Computed values

crystal & symmetry & system & theory & remark & result \\
\hline
monoclinic HfO$_2$ & P2$_1$/c & substitutional Ti impurity at the Hf site (TiHf), in its lowest form at each charge & HSEsol & the supercell may bias an open shell's anisotropy; not checked against measurements & lowest principal value of the defect elastic dipole, q = +1, Fermi energy at the valence-band maximum (expansion positive) -11.8 eV; elastic dipole tensor, middle principal component, q = +1, E$_F$ at VBM, positive if the defect expands the lattice -7.1 eV; largest eigenvalue of the defect force-dipole tensor at charge +1, with the Fermi level at the valence band edge (positive when the defect expands the lattice) -5.5 eV \\
α-Al$_2$O$_3$ & - & substitutional Ga impurity at the Al site (GaAl), in its lowest form at each charge & DD-r²SCAN & the supercell may bias an open shell's anisotropy; not checked against measurements & lowest principal value of the defect elastic dipole, q = +1, Fermi energy at the valence-band maximum (expansion positive) 3.5 eV; elastic dipole tensor, middle principal component, q = +1, E$_F$ at VBM, positive if the defect expands the lattice 7.4 eV; largest eigenvalue of the defect force-dipole tensor at charge +1, with the Fermi level at the valence band edge (positive when the defect expands the lattice) 12.5 eV \\
diamond (C) & - & Ag interstitial ($\mathrm{Ag_{i}}$), in the lowest form on its migration path & r²SCAN & a rival form or path lies close; this method missed its lab check & minimum principal component of the elastic dipole tensor for q = 0 (positive = expansive) 46.7 eV; middle principal value of the elastic dipole tensor P$_{ij}$ at q = 0 (positive = expands the crystal) 52.3 eV; largest principal value of the elastic dipole tensor in charge state 0 (positive for lattice expansion) 101.9 eV \\
InGaZnO4 & P2/m & Ga on Zn's site next to N on O's site, with its cations ordered, in its lowest form at each charge & HSE06 & not checked against measurements & minimum principal component of the elastic dipole tensor for q = 0 (positive = expansive) -2.4 eV; middle principal value of the elastic dipole tensor P$_{ij}$ at q = 0 (positive = expands the crystal) -1.9 eV; largest principal value of the elastic dipole tensor in charge state 0 (positive for lattice expansion) 0.5 eV \\
rock-salt TiC & Fm$\bar{3}$m & He interstitial ($\mathrm{He_{i}}$), in the lowest form on its migration path & r²SCAN & not checked against measurements & lowest principal value of the force dipole tensor (positive when it dilates the crystal) 8.2 eV; second-largest principal component of the elastic dipole tensor (positive if the defect expands the lattice) 10.9 eV; largest principal value of the elastic dipole tensor (positive for lattice expansion) 10.9 eV \\
wurtzite GaN & P63mc & Sr on Ga's site, in its lowest form at each charge & r²SCAN & not checked against measurements & lowest principal value of the defect elastic dipole, q = +1, Fermi energy at the valence-band maximum (expansion positive) 16.0 eV; elastic dipole tensor, middle principal component, q = +1, E$_F$ at VBM, positive if the defect expands the lattice 21.2 eV; largest eigenvalue of the defect force-dipole tensor at charge +1, with the Fermi level at the valence band edge (positive when the defect expands the lattice) 21.2 eV \\
4H-SiC & - & C-H pair ($\mathrm{C_{Si}}$–$\mathrm{H_{i}}$), in its lowest form at each charge & HSE06 & not checked against measurements & lowest principal value of the defect elastic dipole, q = -1, Fermi energy at the valence-band maximum (expansion positive) -8.8 eV; elastic dipole tensor, middle principal component, q = -1, E$_F$ at VBM, positive if the defect expands the lattice -8.4 eV; largest eigenvalue of the defect force-dipole tensor at charge -1, with the Fermi level at the valence band edge (positive when the defect expands the lattice) 12.3 eV \\
sinoite (Si$_2$N$_2$O) & - & O vacancy (VO), in its lowest form at each charge & HSE06 & not checked against measurements & lowest principal value of the defect elastic dipole, q = +2, Fermi energy at the valence-band maximum (expansion positive) -3.0 eV; elastic dipole tensor, middle principal component, q = +2, E$_F$ at VBM, positive if the defect expands the lattice 2.5 eV; largest eigenvalue of the defect force-dipole tensor at charge +2, with the Fermi level at the valence band edge (positive when the defect expands the lattice) 7.6 eV \\
α-quartz SiO$_2$ & - & B interstitial ($\mathrm{B_{i}}$), in its lowest form at each charge & r²SCAN & not checked against measurements & lowest principal value of the defect elastic dipole, q = -1, Fermi energy at the valence-band maximum (expansion positive) -0.5 eV; elastic dipole tensor, middle principal component, q = -1, E$_F$ at VBM, positive if the defect expands the lattice 5.9 eV; largest eigenvalue of the defect force-dipole tensor at charge -1, with the Fermi level at the valence band edge (positive when the defect expands the lattice) 14.9 eV \\
Si & - & substitutional Nb impurity (NbSi), in its lowest form at each charge & r²SCAN & - & lowest principal value of the defect elastic dipole, q = +1, Fermi energy at the valence-band maximum (expansion positive) -10.3 eV; elastic dipole tensor, middle principal component, q = +1, E$_F$ at VBM, positive if the defect expands the lattice 5.9 eV; largest eigenvalue of the defect force-dipole tensor at charge +1, with the Fermi level at the valence band edge (positive when the defect expands the lattice) 5.9 eV \\
magnesium oxide (MgO) & - & substitutional Os impurity at the Mg site (OsMg), in its lowest form at each charge & HSE06 & the supercell may bias an open shell's anisotropy; not checked against measurements & lowest principal value of the defect elastic dipole, q = +2, Fermi energy at the valence-band maximum (expansion positive) 4.7 eV; elastic dipole tensor, middle principal component, q = +2, E$_F$ at VBM, positive if the defect expands the lattice 5.7 eV; largest eigenvalue of the defect force-dipole tensor at charge +2, with the Fermi level at the valence band edge (positive when the defect expands the lattice) 5.7 eV \\
BN & F$\bar{4}$3m & Si-H pair ($\mathrm{Si_{B}}$–$\mathrm{H_{i}}$), in its lowest form at each charge & HSE06 & the pair may not be bound; not checked against measurements & lowest principal value of the defect elastic dipole, q = +2, Fermi energy at the valence-band maximum (expansion positive) 21.9 eV; elastic dipole tensor, middle principal component, q = +2, E$_F$ at VBM, positive if the defect expands the lattice 23.1 eV; largest eigenvalue of the defect force-dipole tensor at charge +2, with the Fermi level at the valence band edge (positive when the defect expands the lattice) 42.1 eV \\